1. half-Heusler HfNiSi, (331) face, spin polarisation off: DFT-r2SCAN (remark: may be polar) specific surface energy 2.55 J/m²